Simulation summary

With mBJ, we obtain for YScAlN$_{3}$ (space group P3m1, #156) a mean electron effective mass of 0.38 electron masses.

Calculations on InScN2 (space group R3m) with LAK yield a mean electron effective mass of 0.24 electron masses.

Calculations on cristobalite-type BAsO$_{4}$ (space group I-4, #82) with MS2 yield a mean electron effective mass of 0.66 electron masses.

Calculations on InBN$_{2}$ (space group P-4m2, #115) with DFT (PBE) yield a mean electron effective mass of 0.14 electron masses.